DFT results

crystal; symmetry; system; theory; remark; formation energy [eV/atom]
Sc2SbBi; Pbcm; -; PET-OMat-S (machine-learned potential); -; -0.78
GaAl2Sb3; Cc; -; DFT-LDA; doubtful: it includes the strain energy of another functional's geometry; -0.13
Mn2Ta2O7; C2/m; -; HSE; not the ground state; -2.59
Zr3Hf3GeSi2; P-62m; -; r²SCAN; -; -0.77
RuPdAs; F-43m; -; PET-MAD-S 1.6 (machine-learned potential); -; -0.20
Hf4ZrSSe9; Cm; -; PET-MAD-S 1.6+D3(BJ) (machine-learned potential); -; -1.59
K4AuCuAsP; Cm; -; r²SCAN; -; -0.54
VSn3SSe7; Cm; 2D form, 1 monolayer; rVV10; -; -0.27
NaLi5O6; R32; -; RPA@r2SCAN; doubtful: it includes the strain energy of another functional's geometry; -1.47
Pd4CuNiIn6; I4/mmm; -; HSE; -; -0.51
Hf4Ta3NbN4; I4mm; -; MACE-MPA-0 (machine-learned potential); -; -1.17
Fe3CoSn4; Im-3m; -; SevenNet-0 (machine-learned potential); not the ground state; 0.24
Sc3Au2Al4; C2/m; -; r2SCAN+SOC; -; -0.72
CoPS; Pca21; -; r²SCAN; -; -0.63
KAlSTe; I2_12_12_1; -; AM05; doubtful: it includes the strain energy of another functional's geometry; -0.91
Rb4Al5In; Imm2; -; PBEsol+D3(BJ); doubtful: it includes the strain energy of another functional's geometry; 0.07
Ti5TaRu6; Immm; -; r2SCAN+SOC; doubtful: it includes the strain energy of another functional's geometry; -0.79
BaSr3Ge2As4; P2_1; -; GGA-PBEsol; -; -0.88
La2Cu2Al5Ga; Amm2; -; GGA-PBEsol; -; -0.52
Hf2S; P6_3/mmc; -; r2SCAN+SOC; doubtful: it includes the strain energy of another functional's geometry; -1.18
Co3PdNi2; P4/mmm; -; GGA-PBEsol; -; 0.07
Ta6Nb5; C2/m; -; PET-OMAD-S (machine-learned potential); -; 0.00
Sr2PbSnO; P4/mmm; -; HSE; -; -1.21
CdHgSe2; Cm; -; rev-vdW-DF2; doubtful: it includes the strain energy of another functional's geometry; -0.35
Rb5H3Cl2; C2/m; -; PET-OMAD-S+D3(BJ) (machine-learned potential); -; -0.98
Mg2La4HgSn; Pmmm; -; r2SCAN+D3(BJ); -; -0.44
NpPd2Ge2; I4/mmm; -; GGA-PBEsol; -; -0.39
Mg4MnPd5; P4/mmm; -; SevenNet-l3i5 (machine-learned potential); not the ground state; -0.65
TaNb3Ir8; P1; -; GGA-PBEsol; -; -0.55
Ta5NbC3Se6; Cm; -; r2SCAN+D3(BJ)-ATM; -; -0.93
Cu3O; P-31m; -; HSE; -; -0.19
TiMo3N4; P3m1; -; r²SCAN; -; -0.81